Calculated properties

Calculations on LiMg2In (space group F-43m) (no spin) with r2SCAN yield a density of 3.42 g/cm³, a cohesive energy of 2.03 eV/atom and a states at Fermi level of 0.281 per eV per atom.
With r2SCAN+rVV10, we obtain for BiTe2Se (space group Cmcm, no. 63) a density of 7.76 g/cm³, an energy above competing phases of 128 meV/atom, a cohesive energy of 2.68 eV/atom and a states at Fermi level of 0.30 per eV per atom.
Calculations on PtCuZn (space group Cmmm, no. 65) with r2SCAN yield a density of 13.41 g/cm³, an energy above competing phases of 37 meV/atom, a cohesive energy of 4.08 eV/atom and a states at Fermi level of 0.24 per eV per atom.
With PBEsol, we obtain for calcium titanate (space group R-3, no. 148) a density of 3.78 g/cm³. Measurements on CaTiO3 (Pnma) find a density of 4 g/cm³.
Calculations on Pt3AgGaGe (space group P-6m2) with r2SCAN yield a density of 12.89 g/cm³, a cohesive energy of 4.80 eV/atom and a states at Fermi level of 0.232 per eV per atom.
With r2SCAN+rVV10, we obtain for KCdSb (space group P4/nmm, no. 129) a density of 4.82 g/cm³, an energy above competing phases of 6 meV/atom and a cohesive energy of 2.20 eV/atom.
Calculations on NaAgIn4Pb (space group P4/nmm) with r2SCAN+rVV10 yield a density of 7.53 g/cm³, an energy above competing phases of 19 meV/atom, a cohesive energy of 2.67 eV/atom and a states at Fermi level of 0.36 per eV per atom.
Calculations on LiCo2P2 (space group I4/mmm, no. 139) with r2SCAN yield a density of 5.06 g/cm³, a cohesive energy of 4.18 eV/atom and a states at Fermi level of 0.429 per eV per atom.
Calculations on SrNiIn4 (space group Cmcm, no. 63) with r2SCAN yield a density of 7.13 g/cm³, an energy above competing phases of 16 meV/atom, a cohesive energy of 3.07 eV/atom and a states at Fermi level of 0.37 per eV per atom.
With r2SCAN+rVV10, we obtain for Rb3TaS4 (space group Pnma, no. 62) a density of 3.72 g/cm³, an energy above competing phases of -209 meV/atom and a cohesive energy of 4.37 eV/atom.
Calculations on RbMoO2N (space group Cm, no. 8) with r2SCAN yield a density of 4.64 g/cm³, an energy above competing phases of 136 meV/atom and a cohesive energy of 4.96 eV/atom.
Calculations on UCoC2 (space group Amm2, no. 38) (without spin polarization) with r2SCAN yield a density of 11.40 g/cm³, a cohesive energy of 6.36 eV/atom and a states at Fermi level of 2.305 per eV per atom.